formula & symmetry & functional & result \\
\hline
TaNiRhZn & F-43m & r2SCAN meta-GGA & reflectivity at 450 nm 54 %; reflectivity at 550 nm 50 %; reflectivity at 633 nm 49 %; reflectivity at 650 nm 49 % \\
Ag3HfF8 & Pm-3m & r2SCAN meta-GGA & calculated band gap 0.00 eV \\
Dy3CoGaS7 & P63 & r2SCAN meta-GGA & E_f -1.75 eV/atom \\
Co₂CrV₃(PO₄)₆ & P1 & HSE06 hybrid DFT & calculated minimum vertical gap between the valence and conduction bands 1.50 eV \\